Calculated properties

With rev-vdW-DF2, we obtain for the band of the antisymmetric Mo-F stretch of F bonded to Hf and Mo (one mode per cell) at the reacting site after the step MoF6 → MoF5* + F* on bare monoclinic HfO2(-111) (1.3 nm² cell) (remark: not checked against measurements; other bonds also changed, which the equation doesn't show; the product may have lower forms; less sure, as it couples to atoms that were held) an I<sub>IR</sub> per cell (E ⊥ surface) of 0.0 km/mol.
Calculations on the titanium-gallium pair (Ti<sub>Hf</sub>–Ga<sub>Hf</sub>) in ordered Hf<sub>0.5</sub>Zr<sub>0.5</sub>O<sub>2</sub> [Pc] (ordered alloy, lowest-energy configuration for each charge state) with HSE06 (remark: the pair may not be bound; not checked against measurements) yield a (2−/3−) defect level above the top of the valence band of 5.22 eV, a pressure coefficient of ε(-2/-3) − E<sub>V</sub> of 28 meV/GPa and a pressure coefficient of the energy separation from the (-2/-3) level up to the CBM of -17 meV/GPa.
Calculations on the splitting of AlH(CH<sub>3</sub>)<sub>2</sub>* into AlH(CH<sub>3</sub>)* and CH<sub>3</sub>* on the aluminum-terminated (001) face of theta-CuAl<sub>2</sub> after preadsorption of 6.8 iodine atoms per square nanometer (surface cell area 1.46 nm²) with RPBE//rev-vdW-DF2 (remark: this method puts whole depositions too far uphill; the surface itself rearranges; an adsorbed state may be short-lived) yield a surface reaction energy ΔE, each adsorbate in its own cell of 0.12 eV.
Calculations on the band of the antisymmetric C-H stretch of CH2 bonded to C and Si (mixed with the C-H stretch of CH2 bonded to two C; one mode per cell) at the reacting site before the step O-H* + O-Si(nPr)Cl2* → (O)2Si(nPr)Cl* + HCl (earlier: Si(nPr)Cl3 binds at O-H and loses Cl as HCl) on amorphous SiO2 with 4.1 OH per nm² (1.5 nm² cell) with r2SCAN+rVV10 (remark: such values missed their lab check in r2SCAN+rVV10; one small patch, and a learned potential made the glass) yield a harmonic frequency of 3043 cm^-1, an anharmonic wavenumber ν̃_anh (Morse approximation) of 2913 cm^-1 and a harmonic frequency with H replaced by D of 2251 cm^-1.
With ωB97M-V/C-PCM//B3LYP-D4, we obtain for the aqueous reaction NH2OH + Ge(OH)(GeH3)3 → Ge(OH)(GeH3)2(ONH2) + GeH4 (undissociated molecules at 1 mol/L in pure water, no explicit solvent) (remark: checked against only a few measurements) a change in Gibbs energy on reaction at 25 °C of -5.8 kJ mol⁻¹.
Calculations on the vacancy-sulfur pair (v<sub>Ga</sub>–S<sub>As</sub>) in ZB gallium arsenide (total spin moment of 2 μB in the 0 charge state and 1 μB in the -1 charge state) with HSE06 (remark: the spin is unsure) yield a ΔQ (0/-1) of 3.04 amu^½ Å and a max. atomic displacement, 0/-1 of 0.14 angstrom.
With r2SCAN+rVV10//rev-vdW-DF2, we obtain for TaF5 adsorbed on Al-terminated Al3Ta(110) precovered with 2.9 I per nm² (1.4 nm² cell) (remark: the same calculation in rev-vdW-DF2 missed its lab check on clean surfaces; an adsorbed state may be short-lived) a ΔE<sub>ads</sub> (negative for stable adsorption) of -2.43 eV and an adsorption energy relative to that on the clean surface (positive = destabilized) of 0.14 eV.
Calculations on a single Si adatom on Pd(111) with RPBE (remark: not checked against measurements; the slab's magnetism may be an artefact) yield an adatom binding energy relative to the free atom (negative = bound) of -5.468 eV.
With RPBE//rev-vdW-DF2, we obtain for NH<sub>2</sub>* → NH* + H* on Si-terminated tetragonal WSi<sub>2</sub>(112) with 14.5 preadsorbed Si atoms/nm² (surface cell area 1.24 nm²) (remark: not checked against measurements; the surface itself rearranges; an adsorbed state may be short-lived; the search may have missed a lower arrangement of the layer) a surface reaction energy ΔE, each adsorbate in its own cell of -0.58 eV.
Calculations on Mg-Ti co-doped wurtzite GaN with 8.33% Mg and 8.33% Ti on the cation sites (biaxially strained (-2%) (0001) film, single Ga<sub>40</sub>Mg<sub>4</sub>Ti<sub>4</sub>N<sub>48</sub> SQS, coherent polarization reversal through the layered hexagonal phase) with HSE06 on r2SCAN+rVV10 geometries yield a calculated band gap (at the transition state) of 3.17 eV.
With r2SCAN+rVV10, we obtain for the etch step (*GeH)(*Si)2SiH + Cl2(g) → (*Si)2SiHCl + *GeHCl (Cl2 breaking the Si-Ge dimer bond) on Si0.5Ge0.5(100)-(2×1), with one H on each dimer atom (at the Si that starts bonded to H at 1.49, Si at 2.35, Si at 2.36 and Ge at 2.46 Å, whose 2.46 Å bond breaks, 1.22 nm² cell) (remark: not checked against measurements; one random arrangement of the alloy) a reactant adsorption energy (negative if bound) of -0.26 eV and an E(product) − E(separated reactants) at the best site found of -3.44 eV.
Calculations on a Ga atom (neighbours O at 1.84, 1.90 and 1.91 Å; H at 1.53 Å; nearest metal Ga at 2.87 Å; 1.53 Å from the defect) at an O vacancy with one H 3.9 Å away (charge -1; as H on metal; the missing O was bonded to 1 In, 2 Ga and 1 Zn; the metals nearest to the vacant site are Zn at 1.5 Å, Ga at 1.8 Å, Ga at 2.1 Å, Zn at 2.6 Å and In at 3.6 Å) in non-crystalline In–Ga–Zn oxide with [In]:[Ga]:[Zn] = 2:3:1 with r²SCAN (remark: such values missed their lab check; a learned potential made the glass; metals trap two of the electrons, and in HSE06 such forms are almost never as stable as charge +1) yield a quadrupole interaction constant C_Q of the ⁷¹Ga nucleus of -37.6 MHz and a quadrupole asymmetry parameter η of 0.80.
Calculations on an O atom (bonded to 4 In; 3.06 Å from the defect) at an O vacancy holding two H (charge 0; as two H on metals; the missing O was bonded to 3 In and 1 Zn; nearest metals In at 2.0 Å, In at 2.1 Å, In at 2.4 Å, Zn at 2.7 Å and In at 3.3 Å) in amorphous In-Zn-O with In:Zn = 2:1 with LAK on r2SCAN geometries (remark: such values missed their lab check; a learned potential made the glass; the sign means little, as η is near 1) yield a nuclear quadrupole coupling constant C_Q of ¹⁷O of -0.95 MHz.
With rev-vdW-DF2, we obtain for the band of the torsion of SH2 bonded to Zn (one mode per cell) at the reacting site after the step S-H* + MoO2Cl2 → S-MoO2Cl* + HCl on zinc-blende ZnS(110) slab bearing two intact H<sub>2</sub>S, one SH and one H for every three surface Zn atoms (cell area 1.2 nm²) (remark: not checked against measurements; the product may have lower forms; less sure, as it couples to atoms that were held) an I<sub>IR</sub> per cell (E ⊥ surface) of 1.3 km/mol.
With PBE0-D3(BJ) on r2SCAN+rVV10 geometries, we obtain for the reaction W-O + HCl → W-Cl + H-O of one molecule with one W-O bond in WO<sub>3</sub> in the amorphous state (for one representative 1.81 Å W–O bond, attacked W coordinated by 4 O, leaving O by 2 W, W–O–W angle 124°) (remark: not checked against measurements; a learned potential made the glass; its cells are open ones, with large voids; the search is unsure in glasses with a metal) an energy of the unreacted molecule adjacent to the bond vs. the isolated molecule and guest-free glass of -0.54 eV.
With r2SCAN on r2SCAN+rVV10 geometries, we obtain for a surface Ta atom (bonded to 10 Ta, and to N of the adsorbate; 0.2 Å above the adsorbate-free surface's top heavy atom; one of 2 alike) beside intact adsorbed HfCp(NMe2)3 on pristine Ta(110) (at a coverage of 0.81/nm²) (remark: partly dissociated, with a bond stretched by over 18%) a Q<sub>Bader</sub> of Ta (ground state) of 0.14 e, a final-state Bader charge of Ta, including the core-hole charge of -0.61 e and a difference between the highest and lowest initial-state Ta 4f7/2 shifts of like atoms of 0.27 eV.